Computed values

| Crystal | Symmetry | System | Method | Remark | Result |
|---|---|---|---|---|---|
| bare (0001) face of cobalt | - | reaction C4H9S* → C4H8 + SH* at a full inhibitor layer of butanethiol (bound by BuSH → C4H9S* + ½ H2; 6.1 per nm²), 1.47 nm² of surface per supercell | transition-state theory on optB88-vdW//r²SCAN+rVV10 | r2SCAN+rVV10 missed its lab check on layers' densities and losses; a higher saddle may lie on the way; with estimated vibrations | Arrhenius activation energy for the forward reaction (250 °C) 2.00 eV; log10(kf/s⁻¹) at 250 °C -6.1; decadic logarithm of the reverse reaction rate constant, k in s⁻¹, at 250 °C 2.0 |
| the reaction Si2* → 2 Si* on Mo(321) | - | - | harmonic transition-state theory on rev-vdW-DF2 | this method missed its lab check on barriers | log10(k_rev/s⁻¹) at 300 °C, per site at unit coverages 8.3 |
| bare (110) face of tungsten | - | HfCl4 adsorbed on a full inhibitor layer of trimethylamine (bound by NMe3 → C3H8N* + ½ H2; 3.4 per nm²), less one molecule per cell,, supercell area 1.48 nm², p_gas = 10 Pa | transition-state theory on optB88-vdW//r²SCAN+rVV10 | not checked against measurements; with estimated vibrations | lg θeq for molecular adsorption at 250 °C, with no reactions considered -7.1 |
| α-cristobalite SiO2(101) with 4.9 single silanols per nm² | - | Sn atom (in C6H18N3O3Sn; bonded to 3 N, and to O of the surface) of the adsorbed product of the step O-Sn(NMe2)3* + O3 → O-Sn(NMe2)2(NMeCH2-OOOH)* (earlier: Sn(NMe2)4 binds at O-H and loses NMe2 as HNMe2), coverage 0.61 per nm² | r²SCAN+rVV10 | the product may have lower forms | shortest Sn–N bond length 2.04 Å; longest Sn–N bond 2.05 Å; Sn(adsorbate)-O(surface) bond distance 1.95 Å; height along the surface normal, measured from the adsorbate-free slab's topmost heavy atom 1.6 Å |
| gaseous AlMe(Me-amd) | - | name: (N,N'-dimethylacetamidinato)(methyl)aluminium | ωB97M-V//ωB97X-D3(BJ) | - | contribution of aluminum 3p atomic orbitals to the molecular orbital holding the excess electron in the relaxed anion 42 %; contribution of aluminum 3s atomic orbitals to the molecular orbital holding the excess electron in the relaxed anion 32 %; contribution of carbon 2p atomic orbitals to the molecular orbital holding the excess electron in the relaxed anion 10 %; contribution of hydrogen 1s atomic orbitals to the molecular orbital holding the excess electron in the relaxed anion 4 %; excess-electron MO fraction outside the free atoms' occupied AO shells (optimized anion) 8 %; root-mean-square (RMS) radius of the orbital occupied by the extra electron in the geometry-optimized anion 2.3 Å |
| a-Si3N4 with an areal density of 4.3 per nm² for NH2 and 4.3 per nm² for NH | - | HfCl4 adsorbed on a full inhibitor layer of acetic acid (bound by AcOH + NH2* → C2H3O2* + NH3; 4.3 per nm²), 1.16 nm² of surface per supercell | transition-state theory on ωB97M-V//r²SCAN+rVV10 | not checked against measurements; one patch of a glass that a learned potential made; the slab has a lower form; with estimated vibrations | Arrhenius activation energy Ea,des for desorption of the intact molecule, T = 250 °C 1.98 eV; 150 °C rate constant for desorption as the intact molecule, as log10(k/s⁻¹) -5.6; 250 °C rate constant for desorption as the intact molecule, as log10(k/s⁻¹) -1.1; 350 °C rate constant for desorption as the intact molecule, as log10(k/s⁻¹) 2.0 |
| NbAl3 | I4/mmm | (102) surface, axes: 3.8 × 3.8 × 8.6 Å | r²SCAN+rVV10//rev-vdW-DF2 | not checked against measurements | WF 4.16 eV |
| the aqueous cleavage of the Ge-Ge bond of Ge(GeH3)(SiH3)(OH)-GeH3 (a cluster model of SiGe) by HF2⁻ | - | 3 further explicit waters, etchant at 1 mol/L, direct path with no adduct | r²SCAN-D4/SMD//B3LYP-D4 | this method missed its lab check | relative Gibbs energy of the pre-reactive complex (25 °C, separated reactants as zero) 16.8 kJ/mol; Gibbs energy of the first intermediate relative to the separated reactants (with the bond broken and a new group on the center, 25 °C) 111.8 kJ/mol; ΔG(TS2) vs. separated reactants (Ge–F formation, 3 H transfers, 25 °C) 130.1 kJ/mol; free energy of intermediate 2, with the bond cleaved and a new group on the centre, relative to the isolated reactants at 25 °C 125.1 kJ/mol; G(TS3, 2 H transfers) − ΣG(isolated reactants) at 25 °C 130.1 kJ/mol; relative Gibbs energy of the post-reaction complex (25 °C, separated reactants as zero) 20.5 kJ/mol |